Calculated properties

formula & system & functional & remark & ⁷¹Ga quadrupolar coupling constant C_Q [MHz] & quadrupolar asymmetry \\
\hline
reduced-density amorphous InGaZnO4 (ρ = 5.53 g cm⁻³) & Ga atom (bonded to 5 O at 1.86 to 2.29 Å), undefected host, quenched structure no. 3 & r²SCAN & such values missed their lab check; a learned potential made the glass & -24.6 & 0.61 \\